Crystal, Space group, System, Functional, Remark, Result, experiment
hexagonal Si2 Sn1, P6/mmm, -, PET-OMAD-S (machine-learned potential), -, mean atomic volume 19.4 A^3/atom, -
SnSiNSb, P3m1, at 2 GPa, rev-vdW-DF2, -, lattice parameter a 3.716 angstrom; c 7.894 angstrom; D_calc 4.969 g cm⁻³; mean nearest-neighbor separation 2.104 angstrom; shortest Sn nearest-neighbour distance 2.364 angstrom; longest Sn–neighbour distance in the first coordination sphere 2.364 angstrom, -
orthorhombic Al2 B2 N3 Sb1, Amm2, -, LDA, -, density of states within about 0.2 eV of the Fermi energy 0.186 states/eV per atom, -
trigonal Ga1 Se1 Te1 Tl1, P3̄m1, -, HSE, -, calculated band gap 0.00 eV, -
monoclinic Hg2 Se3 Te1 Zn2, Pm, +2.4% [100] uniaxial strain, PET-OMAD-S (machine-learned potential), -, ΔE vs. the undeformed cell 3.545 meV/atom; tension-positive uniaxial stress 1.776 GPa, -
hexagonal trisilver arsenide, P6₃cm, (0001) plane strained biaxially by +1.5%, GGA-PBEsol, -, lattice parameter a 7.874 angstrom; c 8.033 angstrom; D_calc 9.207 g cm⁻³; mean nearest-neighbor separation 2.683 angstrom; shortest As nearest-neighbour distance 2.658 angstrom; longest As–neighbour distance in the first coordination sphere 3.354 angstrom, -
Co2GaAl, P4/mmm, +1% biaxial strain in the (110) plane, PBE+SOC, -, density of states within about 0.2 eV of the Fermi energy 0.549 states/eV per atom; ⟨v_F⟩ 2.483 10⁵ m/s, -
rhombohedral C1 Si1 Ta1 Zr1, R3m, -, MACE-MPA-0 (machine-learned potential), -, lowest optical phonon frequency at Γ (imaginary shown as negative) 100.4 cm⁻¹, -
ordered Cd₀.₅Zn₀.₅Cl₂, -, atomically thin sheet, MACE-MPA-0 (machine-learned potential), -, lowest optical phonon frequency at Γ (imaginary shown as negative) 49.36 cm⁻¹, -
AlB2-type hafnium diboride, -, -1.6% [0001] uniaxial strain, SCAN, -, density of states within about 0.2 eV of the Fermi energy 0.097 states/eV per atom; ΔE vs. the undeformed cell 3.549 meV/atom; tension-positive uniaxial stress -6.956 GPa, -
rhombohedral Au1 Co1 Sn2 Zr2, R3m, -, PW91, -, electron effective mass m* 1.16 m_e, -
trigonal ordered Sn₀.₅Si₀.₅O₂, P3̄m1, -, rigid-ion Morse (force field), -, compression modulus 92 GPa, -
ErCuNiSi2, I-4m2, -, GGA-PBE, -, net spin moment 0.52 μB per atom, -
cubic Mg1 Zr1, Pm3̄m, -, WC, -, c13 70.66 GPa; c33 89.92 GPa; c44 66.44 GPa; Hill-averaged Poisson ratio 0.319, -
wurtzite Si₀.₅Ge₀.₅, P6₃mc, -3.6% [0001] uniaxial strain, MACE-MPA-0 (machine-learned potential), -, mean atomic volume 21.4 A^3/atom, -
cubic Ba2 Bi1 S6 Ta1, Fm3̄m, under 4 GPa, GGA-PBEsol, -, mean atomic volume 24.7 A^3/atom, -
YScAlInN4, Cm, +1.2% uniaxial strain along [001], r²SCAN, -, longest Al–neighbour distance in the first coordination sphere 2.148 angstrom; average lateral strain -0.261 %, -
tetragonal Fe2 Ni3 Pt3, P4mm, -1% [001] uniaxial strain, GGA-PBEsol, -, mean atomic volume 12.5 A^3/atom, -
A15 Nb₃Pt, -, "(001) biaxial strain, ε_∥ = +2%, ε_⊥ = 0", r²SCAN, -, calculated band gap 0.00 eV, "unstrained Nb3Pt (A15, Pm-3n): band gap = 0 eV (a metal, no gap)"
thallium monoiodide, -, atomically thin sheet, LDA, without LO-TO splitting, highest-frequency Γ mode without LO–TO splitting 93 cm⁻¹, -
rhombohedral As4 Cd1 In4 S1, R3m, (101̄0) plane strained biaxially by +1.5%, SevenNet-0 (machine-learned potential), -, "ΔE vs. the undeformed cell 2.528 meV/atom; average in-plane normal stress (+ tensile, − compressive) 0.924 GPa", -
PbSi3C4, Cm, on the lattice of SnSi3C4, GGA-PBEsol, -, mean nearest-neighbor separation 1.907 angstrom; average distance from the Pb site to its 4 nearest neighbors 2.141 angstrom, -
Y4S3Te3, R3m, -, PBE+D3(BJ), -, formation enthalpy -1.72 eV per atom, -
rock-salt cadmium(II) selenide, -, +1.2% [111] uniaxial strain, PET-OMat-S (machine-learned potential), without LO-TO splitting, highest-frequency Γ mode without LO–TO splitting 78 cm⁻¹, "unstrained CdSe (wurtzite, P63mc): zone-centre TO phonon = 172 cm⁻¹ (single crystal, E1)"